Compound	Case	Theory	Remark	H_rel (298 K, separated reactants as zero) [kJ/mol]
the reactant complex of the gas-phase abstraction Ru(dmbd)(CO)3 + Br → Ru(CH3C(CH2)C(CH2)CH2)(CO)3 + HBr	doublet; dmbd: 2,3-dimethylbutadiene	ωB97M-V//ωB97X-D3(BJ)	not checked against measurements	-83.7
the reactant complex of the gas-phase protolysis MoOCl3 + CH3CH(CH3)OH → MoO(CH3CH(CH3)O)Cl2 + HCl	doublet	PW6B95-D3(BJ)//ωB97X-D3(BJ)	not checked against measurements	-104.0
reactant complex of the gas-phase oxidative addition MoHCp(CO)2 + N2H4 → MoH(NH2)2Cp(CO)2	spin multiplicity 1	r²SCAN-D4//ωB97X-D3(BJ)	not checked against measurements	-147.9
pre-reaction complex of the gas-phase oxidative addition CuCl + HBr → CuHBrCl	spin multiplicity 1	ωB97M-V//ωB97X-D3(BJ)	not checked against measurements	-81.0
product-side complex on the gas-phase silylation pathway from HfI₄ + Si₂Cl₆ to Hf(SiCl₃)I₃ + SiCl₃I	spin multiplicity 1	r²SCAN-D4//ωB97X-D3(BJ)	not checked against measurements	99.4
intermediate of the gas-phase protolysis HfI4 + (CH3)2NNH2 → Hf(CH3N(CH3)NH)I3 + HI	S = 0, reacting bonds present: only the original H-N and the newly formed Hf-N	PW6B95-D3(BJ)//ωB97X-D3(BJ)	not checked against measurements	-1.3
intermediate of the gas-phase oxygen transfer Ru(CO)3 + N2O → RuO(CO)3 + N2	singlet, in which the incoming O or N is bound to a CO's carbon, off the path	PW6B95-D3(BJ)//ωB97X-D3(BJ)	not checked against measurements	-347.5
reactant complex of the gas-phase protolysis ScCp3 + CH3OH → Sc(CH3O)Cp2 + CpH	spin multiplicity 1	PBE0-D3(BJ)//ωB97X-D3(BJ)	not checked against measurements	-60.0
intermediate of the gas-phase ligand exchange Sc(acac)3 + AlH3 → ScH(acac)2 + AlH2(acac)	singlet, with both the old and the new bonds, off the path; acac: acetylacetonate	PBE0-D3(BJ)//ωB97X-D3(BJ)	not checked against measurements	-111.9
exit-channel complex of the gas-phase WH₂F₄ + SiH₄ → WH₃F₃ + SiH₃F ligand exchange	spin multiplicity 1	PW6B95-D3(BJ)//ωB97X-D3(BJ)	not checked against measurements	-75.2
the reactant complex of the gas-phase insertion Ni(tmeda)Cl2 + SiF2 → Ni(SiClF2)(tmeda)Cl	triplet; tmeda: tetramethylethylenediamine	r²SCAN-D4//ωB97X-D3(BJ)	not checked against measurements	-119.1
Nb(CH₃O)₅···N₂H₄ precursor complex on the gas-phase protolysis pathway to Nb(NH₂NH)(CH₃O)₄ + CH₃OH	spin multiplicity 1	ωB97M-V//ωB97X-D3(BJ)	not checked against measurements	-73.1